## gas-phase reaction AlMe2(nBu) → AlMe2 + nBu
ωB97M(2)//PBE0-D3(BJ) results
remark: not checked against measurements
bond dissociation enthalpy at 298 K: 335.1 kJ/mol

## the gas-phase reaction As(OMe)3 → As(OMe)2 + OMe
ωB97M-V//PBE0-D3(BJ) results
remark: not checked against measurements
bond dissociation enthalpy at 298 K: 318.4 kJ/mol
Gibbs energy of reaction at 298 K and 1 bar: 267 kJ/mol
Gibbs energy of reaction at 500 K and 1 bar: 231 kJ/mol
Gibbs energy of reaction at 700 K and 1 bar: 195 kJ/mol

## gas-phase reaction Ge(Me-amd)2 → Ge(Me-amd) + Me-amd, Me-amd: N,N'-dimethylacetamidinato
r²SCAN-D4//PBE0-D3(BJ) results
remark: not checked against measurements
bond dissociation enthalpy at 298 K: 274.3 kJ/mol

## gas-phase reaction Ge(iPr)Cl3 → GeCl3 + iPr
CCSD(T)//PBE0-D3(BJ) results
bond dissociation enthalpy at 298 K: 323.2 kJ/mol